{"compound": "Pd₉TaSb₂", "space_group": "P4/mmm, no. 123", "method": "r2SCAN", "electrons per atom (filled shells, Sb 5p)": 3.2, "band centre from the Fermi level (filled shells, Sb 5p) [eV]": -4.59}
{"compound": "Li2NiH6", "space_group": "Fm-3m", "method": "r2SCAN", "electrons per atom (filled shells, Ni 3d)": 8.7, "band centre from the valence band top (filled shells, Ni 3d) [eV]": -1.49, "electrons per atom (filled shells, H 1s)": 1.3, "band centre from the valence band top (filled shells, H 1s) [eV]": -2.25}
{"compound": "Tl3IrF7", "space_group": "Cm", "method": "r2SCAN+rVV10", "electrons per atom (filled shells, F 2p)": 5.5, "band centre from the valence band top (filled shells, F 2p) [eV]": -4.68}
{"compound": "Ca3Pt7Si4", "space_group": "C2/m", "method": "r2SCAN", "electrons per atom (filled shells, Pt 5d)": 9.1, "band centre from the Fermi level (filled shells, Pt 5d) [eV]": -3.91, "electrons per atom (filled shells, Si 3p)": 3.0, "band centre from the Fermi level (filled shells, Si 3p) [eV]": -4.28}
{"compound": "Mg6SnBi2", "space_group": "Immm", "method": "r2SCAN+rVV10", "electrons per atom (filled shells, Bi 6p)": 4.8, "band centre from the Fermi level (filled shells, Bi 6p) [eV]": -3.65}
{"compound": "Y₄N₂S", "space_group": "C2/m, no. 12", "method": "r2SCAN", "electrons per atom (filled shells, Y 4d)": 1.8, "band centre from the Fermi level (filled shells, Y 4d) [eV]": -2.53, "electrons per atom (filled shells, N 2p)": 4.1, "band centre from the Fermi level (filled shells, N 2p) [eV]": -3.65, "electrons per atom (filled shells, S 3p)": 4.6, "band centre from the Fermi level (filled shells, S 3p) [eV]": -4.80}
{"compound": "Ga₂Ag₄Y", "space_group": "Cmmm, no. 65", "method": "r2SCAN", "electrons per atom (filled shells, Y 4d)": 2.0, "band centre from the Fermi level (filled shells, Y 4d) [eV]": -2.05, "electrons per atom (filled shells, Ag 4d)": 9.8, "band centre from the Fermi level (filled shells, Ag 4d) [eV]": -5.00, "electrons per atom (filled shells, Ga 4s)": 1.2, "band centre from the Fermi level (filled shells, Ga 4s) [eV]": -7.03}
{"compound": "Ga₅Mo₂", "space_group": "P4/mbm, no. 127", "method": "r2SCAN", "electrons per atom (filled shells, Mo 4d)": 5.5, "band centre from the Fermi level (filled shells, Mo 4d) [eV]": -2.81, "electrons per atom (filled shells, Ga 4s)": 1.0, "band centre from the Fermi level (filled shells, Ga 4s) [eV]": -7.30, "electrons per atom (filled shells, Ga 4p)": 2.0, "band centre from the Fermi level (filled shells, Ga 4p) [eV]": -4.18}
{"compound": "C₈H₄ClNO₂", "space_group": "Pna2₁, no. 33", "method": "r2SCAN+rVV10", "electrons per atom (filled shells, C 2p)": 2.5, "band centre from the valence band top (filled shells, C 2p) [eV]": -5.21, "electrons per atom (filled shells, H 1s)": 0.6, "band centre from the valence band top (filled shells, H 1s) [eV]": -6.39, "electrons per atom (filled shells, O 2p)": 4.6, "band centre from the valence band top (filled shells, O 2p) [eV]": -3.82}
{"compound": "NbTaGe₂As₂", "space_group": "P4mm, no. 99", "method": "r2SCAN", "electrons per atom (filled shells, Ta 5d)": 4.1, "band centre from the Fermi level (filled shells, Ta 5d) [eV]": -3.21, "electrons per atom (filled shells, Nb 4d)": 4.3, "band centre from the Fermi level (filled shells, Nb 4d) [eV]": -3.04, "electrons per atom (filled shells, Ge 4s)": 1.2, "band centre from the Fermi level (filled shells, Ge 4s) [eV]": -9.74}
{"compound": "PbO", "space_group": "Imm2, no. 44", "method": "r2SCAN+rVV10", "electrons per atom (filled shells, Pb 6s)": 1.7, "band centre from the valence band top (filled shells, Pb 6s) [eV]": -6.24, "electrons per atom (filled shells, Pb 6p)": 1.2, "band centre from the valence band top (filled shells, Pb 6p) [eV]": -2.85, "electrons per atom (filled shells, O 2p)": 4.9, "band centre from the valence band top (filled shells, O 2p) [eV]": -2.48}
{"compound": "Zn₄Au₈La", "space_group": "I4/mmm, no. 139", "method": "r2SCAN", "electrons per atom (filled shells, Zn 3d)": 10, "band centre from the Fermi level (filled shells, Zn 3d) [eV]": -7.85}
{"compound": "Hf2PdGa", "space_group": "Amm2", "method": "r2SCAN", "electrons per atom (filled shells, Hf 5d)": 2.9, "band centre from the Fermi level (filled shells, Hf 5d) [eV]": -2.19, "electrons per atom (filled shells, Pd 4d)": 9.1, "band centre from the Fermi level (filled shells, Pd 4d) [eV]": -4.06, "electrons per atom (filled shells, Ga 4s)": 1.1, "band centre from the Fermi level (filled shells, Ga 4s) [eV]": -6.97}
{"compound": "Bi₃O₄F", "space_group": "R-3m, no. 166", "method": "r2SCAN", "electrons per atom (filled shells, F 2p)": 5.7, "band centre from the valence band top (filled shells, F 2p) [eV]": -3.62}
{"compound": "AgLaSrSi₃", "space_group": "Fmmm, no. 69", "method": "r2SCAN", "electrons per atom (filled shells, La 5d)": 2.3, "band centre from the Fermi level (filled shells, La 5d) [eV]": -2.41, "electrons per atom (filled shells, La 4f)": 0.2, "band centre from the Fermi level (filled shells, La 4f) [eV]": -2.01, "electrons per atom (filled shells, Ag 4d)": 9.8, "band centre from the Fermi level (filled shells, Ag 4d) [eV]": -5.83}
{"compound": "SnCoSb", "space_group": "Pmn2₁, no. 31", "method": "r2SCAN", "electrons per atom (filled shells, Co 3d)": 8.0, "band centre from the Fermi level (filled shells, Co 3d) [eV]": -1.59, "electrons per atom (filled shells, Sn 5s)": 1.6, "band centre from the Fermi level (filled shells, Sn 5s) [eV]": -6.89, "electrons per atom (filled shells, Sn 5p)": 2.6, "band centre from the Fermi level (filled shells, Sn 5p) [eV]": -2.97}
{"compound": "KRb₂AsO₄", "space_group": "I-42m, no. 121", "method": "r2SCAN", "electrons per atom (filled shells, As 4p)": 1.2, "band centre from the valence band top (filled shells, As 4p) [eV]": -3.67, "electrons per atom (filled shells, O 2p)": 5.1, "band centre from the valence band top (filled shells, O 2p) [eV]": -1.46}
{"compound": "PtPd₆Ta₂", "space_group": "C2/m, no. 12", "method": "r2SCAN", "electrons per atom (filled shells, Ta 5d)": 3.7, "band centre from the Fermi level (filled shells, Ta 5d) [eV]": -3.38, "electrons per atom (filled shells, Pd 4d)": 9.2, "band centre from the Fermi level (filled shells, Pd 4d) [eV]": -3.37, "electrons per atom (filled shells, Pt 5d)": 8.9, "band centre from the Fermi level (filled shells, Pt 5d) [eV]": -4.13}
{"compound": "Ru₃TiSc₂", "space_group": "P4/mmm, no. 123", "method": "r2SCAN", "electrons per atom (filled shells, Sc 3d)": 1.8, "band centre from the Fermi level (filled shells, Sc 3d) [eV]": -1.84, "electrons per atom (filled shells, Ti 3d)": 2.7, "band centre from the Fermi level (filled shells, Ti 3d) [eV]": -2.11, "electrons per atom (filled shells, Ru 4d)": 7.5, "band centre from the Fermi level (filled shells, Ru 4d) [eV]": -1.93}
{"compound": "beta-InI₃O₉", "method": "r2SCAN+rVV10", "electrons per atom (filled shells, In 5s)": 0.5, "band centre from the valence band top (filled shells, In 5s) [eV]": -5.44, "electrons per atom (filled shells, In 5p)": 0.8, "band centre from the valence band top (filled shells, In 5p) [eV]": -3.80, "electrons per atom (filled shells, I 5p)": 2.2, "band centre from the valence band top (filled shells, I 5p) [eV]": -4.81}
{"compound": "InSc₂AgTe₄", "space_group": "Cmcm, no. 63", "method": "r2SCAN+rVV10", "electrons per atom (filled shells, Ag 4d)": 9.8, "band centre from the Fermi level (filled shells, Ag 4d) [eV]": -5.44, "electrons per atom (filled shells, Sc 3d)": 1.7, "band centre from the Fermi level (filled shells, Sc 3d) [eV]": -3.02, "electrons per atom (filled shells, In 5s)": 1.8, "band centre from the Fermi level (filled shells, In 5s) [eV]": -4.00}
{"compound": "Sc₂TeSe", "space_group": "R-3m, no. 166", "method": "r2SCAN", "electrons per atom (filled shells, Se 4p)": 4.7, "band centre from the Fermi level (filled shells, Se 4p) [eV]": -5.48}
{"compound": "SnCuKTe₃", "space_group": "P2₁/m, no. 11", "method": "r2SCAN+rVV10", "electrons per atom (filled shells, K 3p)": 6.0, "band centre from the Fermi level (filled shells, K 3p) [eV]": -14.47, "electrons per atom (filled shells, Cu 3d)": 9.8, "band centre from the Fermi level (filled shells, Cu 3d) [eV]": -2.50, "electrons per atom (filled shells, Sn 5s)": 1.5, "band centre from the Fermi level (filled shells, Sn 5s) [eV]": -7.61}
{"compound": "HfRh5In4", "space_group": "P4/mmm", "method": "r2SCAN", "electrons per atom (filled shells, Hf 5d)": 2.8, "band centre from the Fermi level (filled shells, Hf 5d) [eV]": -3.45, "electrons per atom (filled shells, Rh 4d)": 8.5, "band centre from the Fermi level (filled shells, Rh 4d) [eV]": -2.74, "electrons per atom (filled shells, In 5s)": 1.0, "band centre from the Fermi level (filled shells, In 5s) [eV]": -7.02}